Calculated properties

According to DFT-r2SCAN, monoclinic Al1 Be1 Cu1 Mg1 S4 in P2₁ has a net moment of 0.0 μB per atom.
According to r²SCAN+rVV10, cubic La4 Si1 Te3 in Pm-3m has a bulk modulus of 61 GPa.
At the r²SCAN+rVV10 level, monoclinic Gd1 Lu1 O4 Rb2 in P2/m shows a net moment of 0.0 μB per atom.
At the DFT-r2SCAN level, tetragonal Hg1 Pd2 Zr6 in I4/mmm shows a bulk modulus of 122 GPa.
At the DFT-r2SCAN level, orthorhombic Cu6 Ga4 Hf1 Zn2(001) surface in Immm (remark: on the HfCu2Ga2 side of (001), N next to Hf, H to Cu and Hf) shows a barrier to splitting adsorbed NH3 in r2SCAN of 0.92 eV and a transition-state energy for splitting NH3 in r2SCAN of -0.41 eV.
According to DFT-HSE06, Ca16Si3Sb2Te7 in Pm has a computed band gap of 1.0 eV.
According to DFT-r2SCAN, monoclinic Ge1 K1 O6 Rh2 in P2₁/m has a computed least direct gap of 0.69 eV and a computed band gap with spin-orbit coupling of 0.60 eV.
According to DFT-r2SCAN, rhombohedral Bi1 Gd3 O6 in R-3m has a density of 8.85 g/cm³, an energy above competing phases of 133 meV/atom and a cohesive energy of 6.13 eV/atom.
At the DFT-r2SCAN level, orthorhombic Al1 Ni1 Ta1 in Cmcm shows a bulk modulus of 202 GPa.
According to r²SCAN+rVV10, tetragonal As1 V1 in I4₁md has a density of 6.97 g/cm³, an energy above competing phases of 108 meV/atom, a cohesive energy of 4.56 eV/atom and a states at Fermi level of 0.18 per eV per atom. In experiments on As1 V1 (Pnma), the density is 6.28 g/cm³.
According to DFT-r2SCAN, orthorhombic Ge1 S2 in Ibam has a computed band gap of 2.4 eV. Experiment gives Ge1 S2 (amorphous, glass) an optical gap of 3.2 eV (approximate).
According to DFT-r2SCAN, NiCuZn2 in Pmmn has an energy of formation of -0.2 eV per atom.
According to DFT-r2SCAN, monoclinic La1 O6 Sc1 Sr1 Zr1 in Pc has a computed band gap of 4.5 eV.
At the RPBE level, L12 VAl₃(111) surface (slab: large) shows an adsorption energy of O by RPBE of -1.06 eV.
According to r²SCANh, monoclinic Ga20 O40 Pd1 Sn4 in C2/m has a computed band gap of 3.1 eV.
According to HSEsol, tetragonal Gd1 Li1 Mg14 Se16 in I4/mmm has a computed band gap of 2.5 eV.